Calculations on BaAgBiSe3 in P21/m, no. 11 with AMSET (on r²SCAN's bands) yield an electron mobility in the photodiode of 28.4 cm2/V·s and a photodiode hole mobility μh of 4.1 cm2/V·s.